Simulation summary

At the HSE06 on r2SCAN geometries level, an O atom (bonded to 3 In and 2 Zn; 4.00 Å from the defect) at an O vacancy holding one H (charge -1; as H on metal; the missing O was bonded to 1 In and 2 Zn; nearest metals Zn at 1.8 Å, In at 1.9 Å, Zn at 1.9 Å, In at 3.1 Å and Ga at 3.5 Å) in a-In–Ga–Zn–O with cation ratio In:Ga:Zn = 3:1:2 (remark: such values missed their lab check; a learned potential made the glass; it may ionize in a larger cell; metals trap two of the electrons, and in HSE06 such forms are almost never as stable as charge +1; the sign means little, as η is near 1) shows a ¹⁷O quadrupolar coupling constant C_Q of 1.88 MHz.

At the HSE06 on r2SCAN geometries level, an O atom (neighbours Ga at 1.82 Å (which has 4 O), Ga at 1.86 Å (5 O), Ga at 2.10 Å (5 O); 2.21 Å from the defect) at an O vacancy (charge +2; the missing O was bonded to 3 Ga; nearest metals Ga at 2.0 Å, Ga at 2.0 Å, Ga at 2.3 Å, Ga at 2.8 Å and Ga at 3.0 Å) in amorphous In-Ga oxide (In:Ga = 1:5) (remark: such values missed their lab check; a learned potential made the glass) shows a ¹⁷O quadrupolar coupling constant C_Q of 5.53 MHz and an electric field gradient asymmetry parameter of 0.57.

At the HSE06 on r2SCAN geometries level, an O atom (bonded to 2 In and 2 Zn at 1.88 to 2.26 Å) in amorphous In-Zn-O with In:Zn = 1:1 (pristine structure from quench run 7) (remark: such values missed their lab check; a learned potential made the glass) shows a ¹⁷O quadrupolar coupling constant C_Q of 2.39 MHz.

According to DFT-r2SCAN, an O atom (bonded to 1 In and 3 Zn; 2.62 Å from the defect) at an O vacancy with one H 2.1 Å away (charge -1; as H on metal; the missing O was bonded to 2 Ga and 1 Zn; the metals nearest to the vacant site are Ga at 1.4 Å, Ga at 1.4 Å, Zn at 2.1 Å, In at 3.1 Å and Zn at 3.1 Å) in amorphous In-Ga-Zn oxide (In:Ga:Zn = 1:1:2) (remark: such values missed their lab check; a learned potential made the glass; metals trap two of the electrons, and in HSE06 such forms are almost never as stable as charge +1) has a ¹⁷O quadrupolar coupling constant C_Q of 2.04 MHz and an electric field gradient asymmetry parameter of 0.23.

At the HSE06 on r2SCAN geometries level, an O atom (neighbours Ga at 1.89 Å (which has 4 O), Zn at 1.94 Å (4 O), Zn at 2.05 Å (4 O), Zn at 2.16 Å (4 O); 2.61 Å from the defect) at interstitial H (charge -1; as H on metal; nearest metals Zn at 1.7 Å, Zn at 2.0 Å, Zn at 2.4 Å, Zn at 2.5 Å and Zn at 2.9 Å) in amorphous Ga-Zn-O with Ga:Zn = 1:5 (remark: such values missed their lab check; a learned potential made the glass; usually not the lowest form at this charge) shows a ¹⁷O quadrupolar coupling constant C_Q of -3.89 MHz and an electric field gradient asymmetry parameter of 0.79.

At the LAK on r2SCAN geometries level, an O atom (bonded to 2 In and 2 Ga; 3.65 Å from the defect) at an O vacancy (charge +2; the missing O was bonded to 1 In and 2 Ga; nearest metals Ga at 2.1 Å, In at 2.1 Å, Ga at 2.2 Å, Ga at 2.6 Å and Ga at 3.4 Å) in amorphous In-Ga oxide (In:Ga = 1:2) (remark: such values missed their lab check; a learned potential made the glass; the sign means little, as η is near 1) shows a ¹⁷O quadrupolar coupling constant C_Q of -1.35 MHz.

According to DFT-r2SCAN, an O atom (bonded to 2 In and 2 Zn; 3.61 Å from the defect) at an O vacancy (charge +2; the missing O was bonded to 2 In and 1 Zn; nearest metals Zn at 2.3 Å, In at 2.5 Å, In at 2.9 Å, Zn at 3.2 Å and In at 3.2 Å) in amorphous In-Zn oxide (In:Zn = 5:1) (remark: such values missed their lab check; a learned potential made the glass) has a ¹⁷O quadrupolar coupling constant C_Q of 2.05 MHz and an electric field gradient asymmetry parameter of 0.25.

According to HSE06 on r2SCAN geometries, an O atom (bonded to 2 In and 1 Ga; 3.64 Å from the defect) at interstitial H (charge -1; as H on metal; nearest metals In at 1.8 Å, Ga at 2.5 Å, Ga at 2.8 Å, Ga at 2.9 Å and Ga at 3.0 Å) in amorphous In-Ga-O with In:Ga = 2:1 (remark: such values missed their lab check; a learned potential made the glass; usually not the lowest form at this charge; includes a lasting rearrangement of the glass) has a ¹⁷O quadrupolar coupling constant C_Q of 5.36 MHz.

According to DFT-r2SCAN, an O atom (bonded to 3 Ga and 1 Zn; 3.46 Å from the defect) at an O vacancy (charge 0; the missing O was bonded to 2 Ga and 2 Zn; nearest metals Ga at 1.6 Å, Ga at 1.8 Å, Zn at 2.5 Å, Zn at 2.6 Å and Zn at 2.8 Å) in amorphous Ga-Zn oxide (Ga:Zn = 2:1) (remark: such values missed their lab check; a learned potential made the glass) has a ¹⁷O quadrupolar coupling constant C_Q of -1.04 MHz and an electric field gradient asymmetry parameter of 0.83.

According to HSE06 on r2SCAN geometries, an O atom (bonded to 4 In at 2.11 to 2.19 Å) in amorphous In-Ga oxide (In:Ga = 3:1) (defect-free, quenched sample 6) (remark: such values missed their lab check; a learned potential made the glass) has a ¹⁷O quadrupolar coupling constant C_Q of -1.92 MHz.

According to HSE06 on r2SCAN geometries, an O atom (bonded to 1 In, 1 Ga and 1 Zn; 3.36 Å from the defect) at an O vacancy (charge 0; the missing O was bonded to 3 In and 1 Zn; nearest metals In at 1.9 Å, In at 2.2 Å, Zn at 2.5 Å, In at 2.6 Å and Ga at 3.2 Å) in a-In–Ga–Zn–O with cation ratio In:Ga:Zn = 4:1:1 (remark: such values missed their lab check; a learned potential made the glass) has a ¹⁷O quadrupolar coupling constant C_Q of 4.76 MHz.

According to LAK on r2SCAN geometries, an O atom (neighbours Ga at 1.88 Å (which has 4 O), Ga at 1.91 Å (4 O), Ga at 2.20 Å (5 O), Ga at 2.20 Å (6 O); 3.96 Å from the defect) at an O vacancy holding one H (charge +1; as H on metal; the missing O was bonded to 3 Ga; nearest metals Ga at 1.8 Å, Ga at 2.1 Å, Ga at 2.4 Å, Ga at 3.2 Å and Ga at 3.5 Å) in a-Ga2O3 (remark: such values missed their lab check; a learned potential made the glass) has a ¹⁷O quadrupolar coupling constant C_Q of -4.63 MHz and an electric field gradient asymmetry parameter of 0.33.